Calculated properties

formula, symmetry, system, method, calculated band gap [eV]
Au3 Bi1 In1 Sn1, R3, -, HSE06, 0.0
Ag2 Be1 S1 Si1 Te3, P1, -, HSE06, 2.1
Cs3 Nb2 S11, C2/c, -, r2SCAN, 1.8
Ag1 Al3 Pr1, I4mm, (100) plane strained biaxially by +1.5%, BEEF-vdW, 0.0
Be2 Hg1 Se3, Cc, -, PBEsol0, 3.2
Ba1 F6 Os1, R-3m, -, B3LYP, 2.3
SrZrSeO6, P312, -, DD-r²SCANH, 5.1
FeSi-type chromium monogermanide, -, -1.5% [111] uniaxial strain, LDA, 0.0